Computed values

Formula & Case & Functional & Remark & Result \\
\hline
Mo(321) surface step *Mo(acac)2 + *H → *Mo(acac) + *Hacac & Hacac: acetylacetone (enol), acac: acetylacetonate & harmonic transition-state theory on rev-vdW-DF2 & this method missed its lab check on barriers; a much lower path may exist; DFT didn't follow the whole path & log10 of the forward rate constant in s⁻¹ (200 °C, per site at unit coverages) -11.9; log10 of the forward rate constant in s⁻¹ (300 °C, per site at unit coverages) -7.2; log10 of the forward rate constant in s⁻¹ (400 °C, per site at unit coverages) -3.9; log10 of the backward rate constant in s⁻¹ (300 °C, per site at unit coverages) -2.6 \\
the reaction cyclo[C(C)CHCHCHCH]* → cyclo[C(C)CCHCHCH]* + H* on Ru(0001) & - & harmonic transition-state theory on rev-vdW-DF2 & this method missed its lab check on barriers & log10 of the forward rate constant in s⁻¹ (200 °C) 5.8; log10 of the forward rate constant in s⁻¹ (300 °C) 7.1; log10 of the forward rate constant in s⁻¹ (400 °C) 8.0; log10 of the backward rate constant in s⁻¹ (300 °C, per site at unit coverages) 8.3 \\